Simulation summary

Task: estimate the ωB97M-V//ωB97X-D3(BJ) result for gaseous Ga(NHMe) (name: (methylamido)gallium).
Answer: energy change on structural relaxation of the cation after vertical ionization -0.63 eV

Q: What does ωB97M-V//ωB97X-D3(BJ) give for gaseous Si(NEt2)(OMe)3 (name: (diethylamino)trimethoxysilane)?
A: The energy change on structural relaxation of the cation after vertical ionization is -0.70 eV.

Task: estimate the ωB97M-V//ωB97X-D3(BJ) result for gaseous Fe(acac)2 (name: bis(acetylacetonato)iron).
Answer: energy change on structural relaxation of the cation after vertical ionization -0.43 eV

Task: estimate the ωB97M-V//ωB97X-D3(BJ) result for gaseous BH2(iPr) (name: isopropylborane).
Answer: energy change on structural relaxation of the cation after vertical ionization -1.17 eV

Q: What does ωB97M-V//ωB97X-D3(BJ) give for gaseous GaMe2(OtBu) (name: (tert-butoxo)dimethylgallium)?
A: The energy change on structural relaxation of the cation after vertical ionization is -0.80 eV.

Task: estimate the ωB97M-V//ωB97X-D3(BJ) result for gaseous Cr(OH)2 (name: dihydroxochromium).
Answer: energy change on structural relaxation of the cation after vertical ionization -0.49 eV

Q: What does ωB97M-V//ωB97X-D3(BJ) give for gaseous SnMe2F2 (name: difluorodimethyltin)?
A: The energy change on structural relaxation of the cation after vertical ionization is -0.76 eV.

Q: What does ωB97M-V//ωB97X-D3(BJ) give for gaseous ReMe3 (name: trimethylrhenium)?
A: The energy change on structural relaxation of the cation after vertical ionization is -0.09 eV and the anion relaxation energy (E_relaxed − E_neutral geometry) is -0.51 eV.

Task: estimate the ωB97M-V//ωB97X-D3(BJ) result for gaseous MoCl5(NHMe2) (name: pentachloro(dimethylamine)molybdenum) (remark: a ground state's spin is unsure).
Answer: energy change on structural relaxation of the cation after vertical ionization -0.10 eV

Q: What does ωB97M-V//ωB97X-D3(BJ) give for gaseous TeOBr (name: bromooxotellurium)?
A: The energy change on structural relaxation of the cation after vertical ionization is -0.10 eV.

Task: estimate the ωB97M-V//ωB97X-D3(BJ) result for gaseous TaPhF4 (name: tetrafluoro(phenyl)tantalum).
Answer: energy change on structural relaxation of the cation after vertical ionization -0.36 eV and anion relaxation energy (E_relaxed − E_neutral geometry) -0.41 eV

Task: estimate the ωB97M-V//ωB97X-D3(BJ) result for gaseous As(NH2) (name: amidoarsenic) (remark: a ground state's spin is unsure).
Answer: energy change on structural relaxation of the cation after vertical ionization -0.35 eV and anion relaxation energy (E_relaxed − E_neutral geometry) -0.05 eV